{"compound": "SrAg2RhF8", "space_group": "P2/m", "method": "r²SCAN+D3(BJ)", "density of states N(E) averaged over approximately EF ± 0.4 eV [states/eV per atom]": 0.408, "DOS spin polarization near EF [%]": -50.31, "largest local magnetic moment (spin contribution) [μ_B]": 0.280}
{"compound": "CoCu3Al (110)", "space_group": "I4mm", "system": "3.8 Å slab", "method": "DFT (LDA)", "density of states N(E) averaged over approximately EF ± 0.2 eV [states/eV per atom]": 0.594, "DOS spin polarization near EF [%]": -31.56, "largest local magnetic moment (spin contribution) [μ_B]": 1.754}
{"compound": "corundum-type In2O3", "system": "Au_In center, Au doping level: 25%", "method": "DFT-HSE06", "computed largest gap near EF [eV]": 1.522, "computed energy of the lowest unoccupied state relative to the highest occupied state [eV]": 1.522, "total magnetization of the cell [μ_B]": 2, "largest local magnetic moment (spin contribution) [μ_B]": 0.944, "experiment": "undoped In2O3 (corundum (α), R-3c): optical gap = 3.7 eV"}
{"compound": "RhTeBr", "space_group": "P3m1", "method": "PET-OMat-S+D3(BJ) (machine-learned potential)", "remark": "without LO-TO splitting", "highest-frequency Γ mode without LO–TO splitting [cm⁻¹]": 235}
{"compound": "Ga3BN3P (11-20)", "space_group": "P3m1", "system": "6.4 Å slab", "method": "DFT-r2SCAN", "EA [eV]": 3.9}
{"compound": "RhAu3Cu4 (100)", "space_group": "C2/m", "system": "4.0 Å slab", "method": "DFT-HSE06", "WF [eV]": 5.0}
{"compound": "FeRh2In (110)", "space_group": "Fm-3m", "system": "6.5 Å slab", "method": "HSE12s", "remark": "doubtful: it includes the strain energy of another functional's geometry", "surface energy per unit area [J/m²]": 1.7}
{"compound": "BaTiF5", "space_group": "C2/c", "system": "neutral F vacancy (site 1 of 3), 42-atom cell", "method": "DFT-PBEsol", "total magnetization of the cell [μ_B]": 7, "largest local magnetic moment (spin contribution) [μ_B]": 0.857}